Calculations on a Si interstitial in α-quartz SiO$_{2}$ (P3$_{2}$21, #154) (net spin 0 μB at charge +2 and 1 μB at charge +1, in a metastable form at charge +2) with HISS (remark: one vibration describes it poorly; such values missed their lab check) yield a Huang Rhys factor (charge +2, from the geometry of charge +1) of 69, an effective phonon energy (charge +2, along the +2/+1 configuration coordinate) of 34 meV, a Huang Rhys factor (charge +1, from the geometry of charge +2) of 120, an effective phonon energy (charge +1, along the +2/+1 configuration coordinate) of 20 meV and an emission width at 0 K (hole capture at charge +1) of 0.54 eV. Calculations on Ir on Hf's site in monoclinic HfO2 (P21/c) (net spin 0 μB at charge -1 and 1 μB at charge -2) with r2SCAN (remark: a lower electronic state was found; one charge is never the lowest (negative U); one vibration describes it poorly; such values missed their lab check) yield a Huang Rhys factor (charge -1, from the geometry of charge -2) of 120, an effective phonon energy (charge -1, along the -1/-2 configuration coordinate) of 25 meV and an effective phonon energy (charge -2, along the -1/-2 configuration coordinate) of 16 meV. Calculations on a S atom occupying an O lattice site in alpha-Al$_{2}$O$_{3}$ (R-3c, #167) (net spin 1 μB at charge +3 and 0 μB at charge +2, in a metastable form at charge +2) with r2SCAN (remark: it has rearranged away from the named sites; one charge is never the lowest (negative U); one vibration describes it poorly; such values missed their lab check) yield a Huang Rhys factor (charge +3, from the geometry of charge +2) of 46, an effective phonon energy (charge +3, along the +3/+2 configuration coordinate) of 26 meV, a Huang Rhys factor (charge +2, from the geometry of charge +3) of 73, an effective phonon energy (charge +2, along the +3/+2 configuration coordinate) of 34 meV and an emission width at 0 K (electron capture at charge +3) of 0.65 eV. With HISS, we obtain for an As atom occupying an O lattice site in beta-Ga$_{2}$O$_{3}$ (on the O site with 4 Ga neighbours at a mean 2.01 Å, net spin 1 μB at charge +4 and 0 μB at charge +3) (remark: it has rearranged away from the named sites; one charge is never the lowest (negative U); an unsure charge correction; one vibration describes it poorly; such values missed their lab check) a Huang Rhys factor (charge +4, from the geometry of charge +3) of 53, an effective phonon energy (charge +4, along the +4/+3 configuration coordinate) of 28 meV, a Huang Rhys factor (charge +3, from the geometry of charge +4) of 60, an effective phonon energy (charge +3, along the +4/+3 configuration coordinate) of 24 meV and an emission width at 0 K (electron capture at charge +4) of 0.43 eV. With HSE06, we obtain for a P atom occupying a Si lattice site in β-Si$_{3}$N$_{4}$ (net spin 1 μB at charge 0 and 0 μB at charge -1, in a metastable form at charge 0) (remark: one charge is never the lowest (negative U); it has rearranged away from the named sites; one vibration describes it poorly; such values missed their lab check) a Huang Rhys factor (charge 0, from the geometry of charge -1) of 33, an effective phonon energy (charge 0, along the 0/-1 configuration coordinate) of 67 meV, a Huang Rhys factor (charge -1, from the geometry of charge 0) of 53 and an effective phonon energy (charge -1, along the 0/-1 configuration coordinate) of 45 meV.